1. BaAuSe3 (barium gold selenide) (P21/m, monoclinic): r²SCAN+rVV10 mean atoms-in-molecules (AIM) basin volume for Ba 29.1 Å³, mean atoms-in-molecules (AIM) basin volume for Au 28.5 Å³, mean atoms-in-molecules (AIM) basin volume for Se 31.6 Å³
2. Ti-Rh-Ga compound Ti4Rh5Ga (P4/mmm, tetragonal): r2SCAN mean atoms-in-molecules (AIM) basin volume for Ti 9.4 Å³, mean atoms-in-molecules (AIM) basin volume for Rh 19.1 Å³, mean atoms-in-molecules (AIM) basin volume for Ga 12.1 Å³